{"compound": "hydroxylated bixbyite In2O3(111), with 3.4 bridging OH per nm²", "system": "surface In atom (bonded to 5 O; 1.5 Å below the adsorbate-free surface's top heavy atom) beside reacted Hf(NEtMe)4 (turned into C12H33HfN4 (with H from the slab, on O)), coverage 0.56 per nm²", "method": "r2SCAN ΔSCF on r2SCAN+rVV10 geometries", "remark": "its lab check passed, but had no case like this; other products may be lower; less sure, as electrons probably drifted into a level that the hole pulls down", "In 3d5/2 relative binding energy (substrate line set to zero) [eV]": 0.44, "final-state (screening) contribution to the In 3d5/2 binding energy shift from the substrate line [eV]": -0.05}